DFT results

| crystal | case | method | remark | result |
|---|---|---|---|---|
| V_O–N complex near the a-HfO2/a-In2O3 interface | 1.3 Å into the amorphous In2O3 from interface 1 | HSE06 | one site in one model; a nearby site is lower; a lower state of another sort isn't counted; a lower structure may be missing; includes a wider rearrangement of the stack; not checked against measurements | nitrogen binding energy (positive when bound, relative to the free atom) for a charge-conserving reaction at q = +2 2.09 eV |
| amorphous In-Ga-Zn oxide (In:Ga:Zn = 2:1:2) | O atom (neighbours Ga at 1.82 Å (which has 4 O), Ga at 1.92 Å (5 O), Zn at 1.92 Å (4 O)), defect-free, quenched sample 1, 1 eV broadening, energy scale calibrated to ZnO's measured peak | LAK with a full core hole on r2SCAN geometries | not checked against measurements; a learned potential made the glass | absolute height of the 1st of 2 peaks in the oxygen K-edge absorption spectrum 1.11 Mb; O K-edge absorption cross section at the 2nd of 2 peaks 0.83 Mb |
| amorphous HfO2 | one He atom, at one cell's lowest site, centred 2.35 Å from the nearest atom of the undisturbed glass, closest contact He to O 2.40 Å | r2SCAN+rVV10 | not checked against measurements; a learned potential made the glass | ΔE_sol (free gas → dissolved state, negative if exothermic) 0.19 eV; solution-energy zero-point correction ΔE_ZPE 0.05 eV |
| amorphous InGaZnO4 of low density (4.75 g/cm³) | Zn atom (neighbours O at 1.85, 1.85 and 2.09 Å; H at 1.68 Å; nearest metal Ga at 3.10 Å; 1.68 Å from the defect) at interstitial H (charge 0; as H on metal; nearest metals Zn at 1.7 Å, Ga at 2.0 Å, Zn at 3.3 Å, Zn at 3.7 Å and In at 3.7 Å) | r²SCAN | a learned potential made the glass; the structure isn't a minimum in HSE06; the isotropic part lacks core polarization; this form is never the stable one in HSE06 | isotropic value of the ⁶⁷Zn hyperfine A tensor -73.0 MHz; smallest-magnitude principal component of the zinc-67 hyperfine interaction -61.0 MHz; intermediate-magnitude ⁶⁷Zn A-tensor principal component -63.0 MHz; largest-magnitude principal value of the ⁶⁷Zn hyperfine tensor -96.0 MHz |
| gas-phase dissociation SeMe(CF3) → Se(CF3) + CH3 | - | PBE0-D3(BJ)//ωB97X-D3(BJ) | not checked against measurements | bond dissociation energy at 0 K 2.79 eV |
| one added water molecule (whole or as two hydroxyls) in amorphous In2O3 | - | r²SCAN | a learned potential made the glass; not checked against measurements, and a related check on crystals missed | standard deviation over sites beside voids of the energy as two hydroxyls less that as the whole molecule 0.32 eV |
| rhombohedral Sb2Te3 | Sn atom occupying a Sb lattice site (Sn_Sb) | r2SCAN+rVV10 with HSE06 band edges | this method missed its lab check | most positive stable charge state 0.00 e; minimum stable charge q_min -1 e |
| pristine Mo(110) | N atom (bonded to 2 C and Ta, and to Mo of the surface; one of 3 alike) of intact adsorbed Ta(NMe2)5, coverage 0.89 per nm² | PBEsol ΔSCF on r2SCAN+rVV10 geometries | its lab check passed, but had no case like this; partly dissociated, with a bond stretched by over 18%; at best metastable, as a reacted form is lower | N 1s binding energy (referenced to the Fermi level, calibrated to one measured line) 398.70 eV |
| α-cristobalite SiO2(101) surface with 2.4 OSi(CH3)3 and 2.4 OH groups per nm² | O atom (in a molecule with no bond to the surface; bonded to H and C; donating an H bond to O) of intact adsorbed acetic acid, coverage 0.61 per nm² | r2SCAN ΔSCF on r2SCAN+rVV10 geometries | its lab check passed, but had no case like this; one of several forms of this termination; at best metastable, as a reacted form is lower | oxygen 1s ionisation energy referred to the adsorbate-free surface's vacuum level after calibration against a single measured line 538.58 eV; O 1s core-level shift with respect to the substrate line 1.31 eV; O 1s BE shift from the substrate line (initial-state part only) 1.06 eV; O 1s core-level shift from the substrate line (final-state part only) 0.25 eV |
| amorphous multicomponent oxide with In, Ga and Zn cations in a mole ratio of 3:1:2 | O atom (neighbours In at 2.03 Å (which has 5 O), Ga at 2.08 Å (4 O), In at 2.14 Å (6 O), In at 2.19 Å (6 O); H at 2.29 Å; 2.29 Å from the defect) at interstitial H (charge -1; as H on metal; nearest metals Ga at 1.8 Å, In at 1.8 Å, Zn at 2.9 Å, In at 3.0 Å and In at 3.3 Å) | r²SCAN | such values missed their lab check; a learned potential made the glass; usually not the lowest form at this charge | ¹⁷O quadrupole coupling constant (C_Q) -2.63 MHz; asymmetry parameter of the nuclear quadrupole interaction 0.48 |
| reaction Ti(CH3CH(CH3)O)4(NH)* + H* → Ti(CH3CH(CH3)O)3(NH)* + CH3CH(CH3)OH* on N/Ti-terminated TiN(100) | - | optB88-vdW//rev-vdW-DF2 | this method puts whole depositions too far uphill | surface reaction energy ΔE, each adsorbate in its own cell 0.42 eV |
| a free-standing (010) film of 10 cation layers cut from β (C2/m) Ga2O3 | indexed on a 12.2 × 3.0 × 5.8 Å cell, with 7 HF taken up on each face per 69 Å² cell | r2SCAN+rVV10 | not checked against measurements | specific surface energy (mean of both faces, relative to the crystal and free HF at 0 K) -1.0 J/m²; energy relative to the bulk β (C2/m) phase and free HF at 0 K -225.9 meV per cation; adsorption energy per HF relative to the bare film (negative if favorable) -1.743 eV |
| AlCl2I* → AlClI* + Cl* on Al/Sc-terminated Al3Sc(111) | - | rev-vdW-DF2 | - | Al-Cl bond length in the transition state (breaking bond) 2.82 Å; ν_imag of the transition state (magnitude, slab frozen) 78 cm-1; q_ads(TS), net Bader charge -1.26 e; ZPVE correction to the forward barrier height -0.02 eV |
| Cl_Ti in C49-TiSi2(021) (Si termination, site depth 4.2 Å) | axes a < c < b, Cl relaxes off the site | rev-vdW-DF2 | this method missed its lab check on pure metals; the real surface would probably be partly covered by its own adatoms; reference state: a host atom moved far off its site | E_seg (vs. equivalent site 4.5 Å deep, negative when this site is preferred) 0.78 eV |
| gas-phase ion-pair formation e⁻ + LaHEt2 → LaEt2⁺ + H⁻ + e⁻ | - | ωB97M-V//ωB97X-D3(BJ) | not checked against measurements | reaction threshold energy from thermochemistry at 0 K 6.90 eV |
| Ta diffusion along the Σ5 (310)[001] symmetric tilt grain boundary in fcc Cu | - | RPBE | the same calculation in r2SCAN missed its lab check | Q ∥ [001] (incl. any defect formation) 1.54 eV; Q ∥ [1-30] (incl. any defect formation) 1.82 eV; minimum activation energy over directions, referenced to bulk diffusion -0.22 eV; minimum Qgb plus segregation energy, relative to lattice diffusion -1.04 eV |